{"compound": "MAX-phase Ti2AlN", "method": "r2SCAN-L", "formation enthalpy [eV/atom]": -1.25}
{"compound": "Zr6Ga2P", "space_group": "#189", "method": "rMS-RPBEl", "formation enthalpy [eV/atom]": -0.75}
{"compound": "NaBiHf2O6", "space_group": "#146", "method": "DFT (PBEsol)", "C13 [GPa]": 71.05, "C33 [GPa]": 176.3, "C44 [GPa]": 71.25, "Voigt-Reuss-Hill Poisson ratio ν_VRH": 0.262, "longitudinal acoustic velocity (polycrystalline average) [km s⁻¹]": 5.019, "polycrystalline shear wave velocity [km s⁻¹]": 2.852}
{"compound": "Ag2TiCl6", "space_group": "R-3", "method": "vdW-DF3-opt1", "remark": "doubtful", "electron effective mass [m_0]": 1.70}
{"compound": "TaNbMn2", "space_group": "#123", "system": "keeping the HfNbMn2 lattice", "method": "DFT-LDA", "remark": "doubtful", "average vF [10⁵ m/s]": 4.153}
{"compound": "YAlPAs", "space_group": "#156", "method": "DFT (r2SCAN)", "volumetric mass density [g/cc]": 3.423, "average nearest-neighbor distance ⟨dNN⟩ [Å]": 2.498, "lattice parameter a [Å]": 4.193, "c lattice constant [Å]": 14.13, "average distance from the Y site to its 4 nearest neighbors [Å]": 2.707}
{"compound": "InHf2Ti", "space_group": "#123", "method": "r2SCAN+SOC", "N(E) within ~0.2 eV of EF [states/eV per atom]": 0.937, "average vF [10⁵ m/s]": 2.831}
{"compound": "IrPO4", "space_group": "I41md", "method": "r2SCAN+rVV10", "electron effective mass [m_0]": 0.55}